Simulation summary

[r²SCAN] Na2YTiS4 [P2/m]: 4d-projected electron count per Y site in the occupied bands = 1.8, 3d-projected electron count per Ti site in the occupied bands = 2.5, normalized first moment of the occupied Ti 3d projected density of states about the VBM = -2.60 eV, 3p-projected electron count per S site in the occupied bands = 4.9, normalized first moment of the occupied S 3p projected density of states about the VBM = -3.40 eV
[r2SCAN+rVV10] Sr4AsSe2 [Cmcm]: energy above the ground-state hull = 83 meV atom⁻¹, cohesive energy (E_coh) = 4.09 eV atom⁻¹, calculated density = 4.20 g/cm3